nickeline (NiAs) (P63/mmc) / GGA-PBEsol / density: 7.989 g/cm^3 / mean nearest-neighbour distance: 2.419 Å / a-axis lattice constant: 3.601 Å / c: 4.946 Å / mean bond length between the As site and its 6 nearest neighbours: 2.419 Å [measured: density 7.78 g/cm³ (nickeline, from specific gravity), a = 3.61, c = 5.02 Å (NiAs type)]